Calculated properties

1. CoMoNb2 (P4/mmm, No. 123): r²SCAN mean density of states in a window of roughly ±0.2 eV centred on EF 0.577 states/eV per atom, avg. Fermi velocity vF 3.972 10⁵ m/s, spin polarization ratio near the Fermi energy 50.54 %, largest local magnetic moment (spin contribution) 1.581 μ_B
2. Sc2Sb2Se3Te3 (Imm2, No. 44): HSE06 (remark: doubtful) mean density of states in a window of roughly ±0.2 eV centred on EF 0.363 states/eV per atom
3. Ca2PtNi3 (R-3m): r²SCAN mean density of states in a window of roughly ±0.2 eV centred on EF 0.848 states/eV per atom, Voigt–Reuss–Hill shear modulus 50.45 GPa, aggregate Young's modulus Y (VRH) 132.0 GPa, elastic stiffness constant C11 178.8 GPa, elastic stiffness constant C12 76.46 GPa, elastic stiffness constant C13 82.58 GPa
4. Fe4V3 (I4/mmm, No. 139): mBEEF (remark: doubtful) mean density of states in a window of roughly ±0.2 eV centred on EF 0.470 states/eV per atom, spin polarization ratio near the Fermi energy 4.61 %, largest local magnetic moment (spin contribution) 2.409 μ_B
5. AgCuPd2La2Ca2 (Cm, No. 8), 1.5 GPa: r2SCAN+SOC mean density of states in a window of roughly ±0.2 eV centred on EF 0.660 states/eV per atom
6. PdCaPO6 (P312, No. 149), in the BaPdPO6 lattice: PBEsol (remark: doubtful: the average over energy may be far from the value at the Fermi level itself, and can even change the other way) mean density of states in a window of roughly ±0.2 eV centred on EF 0.629 states/eV per atom
7. Al5InAg (P4/mmm, No. 123): PBEsol mean density of states in a window of roughly ±0.2 eV centred on EF 0.369 states/eV per atom
8. V2NbSb (Cmcm, No. 63): MS1 mean density of states in a window of roughly ±0.2 eV centred on EF 0.789 states/eV per atom
9. GaIr (Pnma, No. 62): optB88-vdW mean density of states in a window of roughly ±0.2 eV centred on EF 0.516 states/eV per atom
10. Ni2RhFe (P4/mmm, No. 123): TPSS mean density of states in a window of roughly ±0.2 eV centred on EF 0.713 states/eV per atom, avg. Fermi velocity vF 3.526 10⁵ m/s, spin polarization ratio near the Fermi energy -12.39 %, largest local magnetic moment (spin contribution) 2.956 μ_B
11. A15 RhCr3 (Pm-3n, No. 223), +0.5% (001) biaxial strain: HSE06 mean density of states in a window of roughly ±0.2 eV centred on EF 0.792 states/eV per atom, ΔE vs. the undeformed cell 1.045 meV per atom, average in-plane stress (σxx + σyy)/2 (tensile > 0) 2.940 GPa
12. WCo2 (Fd-3m): PBEsol+SOC mean density of states in a window of roughly ±0.2 eV centred on EF 1.736 states/eV per atom, largest local magnetic moment (spin contribution) 0.410 μ_B, maximum absolute local orbital moment 0.038 μ_B
13. Nb5Ta4 (I4/mmm, No. 139): PBEsol mean density of states in a window of roughly ±0.2 eV centred on EF 1.363 states/eV per atom
14. Nb3SiC (Cmcm): PBEsol mean density of states in a window of roughly ±0.2 eV centred on EF 0.460 states/eV per atom
15. In4NPBi2 (P3m1, No. 156), 4 GPa: PBEsol (remark: doubtful) mean density of states in a window of roughly ±0.2 eV centred on EF 0.416 states/eV per atom
16. PtCdBa (P4/nmm, No. 129), +2.4% (001) biaxial strain: PBEsol mean density of states in a window of roughly ±0.2 eV centred on EF 0.309 states/eV per atom, ΔE vs. the undeformed cell 3.942 meV per atom, average in-plane stress (σxx + σyy)/2 (tensile > 0) 1.026 GPa